Calculated properties

According to r2SCAN with HSE06 band edges + a polaron self-interaction correction, Er incorporated on the Mg sublattice in magnesium aluminium oxide spinel (remark: this method missed its lab check on levels) has a zero-phonon line for hole capture in charge state 0 of 6.88 eV, a d_FC (hole capture, initial charge state 0) of 1.38 eV, a mean energy of the phonons coupled to hole capture by a centre of charge 0 of 74 meV, a Huang–Rhys factor S (lower bound, hole capture, q = 0) of 18.6, a ΔE_b (classical, nonradiative hole capture, q = 0) of 5.50 eV and an emission bandwidth at 300 K for hole capture by a center of charge 0 of 0.80 eV.
At the HSE06 level, W incorporated on the Ga sublattice in ordered Ga0.875Al0.125As in F-43m (an ordered alloy, on the 4a site with 4 As neighbours at a mean 2.46 Å) shows a zero-phonon line for hole capture in charge state 0 of 0.92 eV, a d_FC (hole capture, initial charge state 0) of 0.16 eV, a mean energy of the phonons coupled to hole capture by a centre of charge 0 of 21 meV, a Huang–Rhys factor S (lower bound, hole capture, q = 0) of 7.6, a ΔE_b (classical, nonradiative hole capture, q = 0) of 0.89 eV and a luminescence peak if a centre of charge 0 captures a hole radiatively of 0.76 eV.